First-principles data

formula  case  functional  remark  transition-state energy (relative to the separated reactants) [eV]
bare a-HfO$_{2}$  reaction Ru(tmm)(CO)3 → Ru(tmm)(CO)2* + CO (Ru(tmm)(CO)3 = tricarbonyl(trimethylenemethane)ruthenium), 1.19 nm² supercell  r2SCAN+rVV10  this method missed its lab check on barriers; one patch of a glass that a learned potential made  0.14